DFT results

According to PBEsol, monoclinic Al3As2Cd3SbSe3 (space group Cm, No. 8) (remark: doubtful) has an average high-frequency dielectric constant of 9.109 and a long-wavelength refractive index n∞ averaged over polarisation directions of 3.018. According to HISS, cubic AsCu3S4 (space group P-43m, No. 215) (+2% [110] uniaxial strain) has an energy difference ΔE with respect to the unstrained lattice of 2.087 meV per atom and a σ (uniaxial, tension positive) of 1.821 GPa.